Computed values

| Formula | Symmetry | System | Method | Remark | Result |
|---|---|---|---|---|---|
| monoclinic Ca2 Cu9 Sr1 | C2/m, no. 12 | substitutional Ag on the Cu site (Ag_Cu) (site 2 of 3), 1 in 27 | DFT-r2SCAN | - | N(E) within ~0.4 eV of EF 0.413 states/eV per atom |
| trigonal Al1 Cu1 Ni1 Zr1 | P-3m1, no. 164 | - | AM05 | - | N(E) within ~0.4 eV of EF 0.539 states/eV per atom |
| triclinic Co2 Fe1 Ni6 | P-1, no. 2 | - | SOGGA11 | - | N(E) within ~0.4 eV of EF 1.273 states/eV per atom; spin polarization near the Fermi level -51.59 %; largest atomic spin magnetic moment 2.509 μ_B |
| Li | Immm | Hf substituting for Li, 1 in 48 | DFT-r2SCAN | - | N(E) within ~0.4 eV of EF 0.485 states/eV per atom |
| trigonal As1 Ge2 Pd6 | P31m, no. 157 | - | r2SCAN-L | - | N(E) within ~0.4 eV of EF 0.265 states/eV per atom |
| ScAsTe | P4/nmm | - | r2SCAN+SOC | - | N(E) within ~0.4 eV of EF 0.299 states/eV per atom |
| MgWPt2 | P4/mmm | - | DFT-PBEsol | - | N(E) within ~0.4 eV of EF 0.491 states/eV per atom |
| trigonal Al2 Ga3 Y1 | P-3m1, no. 164 | neutral vacant Ga site (Va_Ga) (10-fold site), 36-atom cell | DFT-r2SCAN | doubtful | N(E) within ~0.4 eV of EF 0.357 states/eV per atom |